First-principles data

compound; system; functional; remark; result
OH-terminated a-MoO3 (4.1 OH/nm²) as a model for molybdenum native oxide; "reaction Hf(MeCp)2Me2 → C14H19Hf* + H* (by C-H scission; Hf(MeCp)2Me2 = dimethylbis(methylcyclopentadienyl)hafnium), 1.46 nm² cell"; r2SCAN+rVV10; "not checked against measurements; one patch of a glass that a learned potential made"; reaction energy (from the separated reactants to the adsorbed products) -1.06 eV
H/Si(110) (1 H on each first-layer Si); reaction Si-H* + Si3H8 → Si-SiH3* + SiH3(SiH3), 1.25 nm² cell; optB88-vdW//r2SCAN+rVV10; not checked against measurements; "reaction energy (from the separated reactants to the adsorbed products) -0.47 eV; reaction energy (from the separated reactants to the separated products) -0.19 eV; desorption energy of the gaseous product 0.28 eV"
amorphous SiO2 with 4.1×10¹⁴ OH/cm²; "reaction O-H* + MoO2Cl2 → O-MoO2Cl* + HCl at a full inhibitor layer of octylphosphonic acid (bound by OctPO3H2 + OH* → PC8H18O3* + H2O; 4.1 per nm²), less one molecule per cell,, 1.45 nm² cell"; ωB97M-V//r2SCAN+rVV10; "not checked against measurements; one patch of a glass that a learned potential made; the reference layer relaxed to a lower form; the slab has a lower form"; reaction energy (from the separated reactants to the adsorbed products) -0.58 eV
W (110), bare; "reaction HfCl4 → HfCl3* + Cl* at a full inhibitor layer of 1-octanethiol (bound by OctSH → C8H17S* + ½ H2; 6.1 per nm²), 1.48 nm² cell"; optB88-vdW//r2SCAN+rVV10; not checked against measurements; reaction energy (from the separated reactants to the adsorbed products) 3.06 eV
Co (0001), bare; "reaction HfCp2Me2 → C12H15Hf* + H* (by C-H scission; HfCp2Me2 = bis(cyclopentadienyl)dimethylhafnium), 0.84 nm² cell"; rev-vdW-DF2//r2SCAN+rVV10; "not checked against measurements; other bonds change too"; reaction energy (from the separated reactants to the adsorbed products) -1.57 eV
amorphous HfO2 with 6.7×10¹⁴ OH/cm²; "reaction HfCl4 → HfCl3* + Cl* at a full inhibitor layer of butyltrihydroxysilane (bound by Si(nBu)(OH)3 + OH* → SiC4H11O3* + H2O; 4.2 per nm²), less one molecule per cell,, 1.19 nm² cell"; rev-vdW-DF2//r2SCAN+rVV10; "not checked against measurements; one patch of a glass that a learned potential made; other bonds change too; the inhibitors move aside, over an unknown barrier; the reference layer relaxed to a lower form"; reaction energy (from the separated reactants to the adsorbed products) -1.30 eV
OH-terminated wz-CoO(0001), 5.7 bridge-bonded OH per nm², a model for cobalt's native oxide; "reaction O-H* + HfCl4 → O-HfCl3* + HCl at a full inhibitor layer of 3-hexyne (bound by hexyne + H* → C6H11*; 2.8 per nm²), less one molecule per cell,, 1.40 nm² cell"; rev-vdW-DF2//r2SCAN+rVV10; "not checked against measurements; this method nearly closes the oxide's gap"; reaction energy (from the separated reactants to the separated products) -1.47 eV
Si0.5Ge0.5(100)(2×1) at 1 ML H coverage (one H on each dimer atom); reaction Si-H* + Hf(NEtMe)4 → Si-Hf(NEtMe)3* + HNEtMe (Hf(NEtMe)4 = tetrakis(ethylmethylamido)hafnium), 1.22 nm² cell; rev-vdW-DF2//r2SCAN+rVV10; "not checked against measurements; one random arrangement of the alloy"; "reaction energy (from the separated reactants to the adsorbed products) -0.48 eV; reaction energy (from the separated reactants to the separated products) -0.14 eV; reaction energy (from the separated reactants to the separated products, with the surface annealed) -0.26 eV; desorption energy of the gaseous product 0.34 eV"